1. α-cristobalite SiO2(101) with 4.9 single silanols per nm², reaction O-AlMe(OiPr)* + NH2 → O-Al(OiPr)(CH2)* + NH3 (hydrogen abstraction by a radical; following O-H* + AlMe2(OiPr) → O-AlMe(OiPr)* + CH4; the grafted Al is bonded to one O and one OH of the surface), 1.63 nm² cell: transition-state theory on HSE06-D3(BJ)//r2SCAN+rVV10 (remark: not checked against measurements; a higher saddle may lie on the way; a lower path may exist; depends by tenths of an eV on whether the radical is hydrogen-bonded; depends on whether the radical takes a hydrogen bond) lg(k/s⁻¹) for passage over the barrier from the adsorbed state at 300 °C 6.8, lg(k/s⁻¹) for passage over the barrier from the adsorbed state at 400 °C 7.8
2. β-Si₃N₄(0001) with respective NH₂ and NH surface densities of 6.0 and 6.0 nm⁻², reaction Ga-N-H* + TiCl4 → Ga-N-TiCl3* + HCl (next cycle's ligand exchange; following N-H* + GaMe3 → N-GaMe2* + CH4 and then N-GaMe2* + NH3 → N-GaMe(NH2)* + CH4 and then N-GaMe(NH2)* + NH3 → N-Ga(NH2)2* + CH4; the grafted Ga is bonded to one N and one NH2 of the surface), slab area 1.50 nm² per cell: transition-state theory on rev-vdW-DF2//r2SCAN+rVV10 (remark: r2SCAN+rVV10 missed its lab check on barriers; a higher saddle may lie on the way; the products lie above the transition state) lg(k/s⁻¹) for passage over the barrier from the adsorbed state at 100 °C 0.5, lg(k/s⁻¹) for passage over the barrier from the adsorbed state at 200 °C 3.0, lg(k/s⁻¹) for passage over the barrier from the adsorbed state at 300 °C 4.6, lg(k/s⁻¹) for passage over the barrier from the adsorbed state at 400 °C 5.8
3. otherwise clean germanium(001)-2×1, strained by −3.0% in-plane, reaction SiH2* → SiH* + H* (decomposition of an adsorbed fragment; the group's H moves to a surface Ge atom that is bonded to its site) bridging neighbouring atoms of two dimers in one row (Ge and Ge), periodic surface cell, 2.41 nm²: transition-state theory on r2SCAN+rVV10 (remark: this method missed its lab check on barriers; a state with two lone dangling bonds may have a lower, spin-polarized form) log₁₀ of the first-order rate constant for barrier crossing at 300 °C, in s⁻¹ 3.4, log₁₀ of the first-order rate constant for barrier crossing at 400 °C, in s⁻¹ 4.8, log₁₀ of the first-order rate constant for barrier crossing at 500 °C, in s⁻¹ 5.9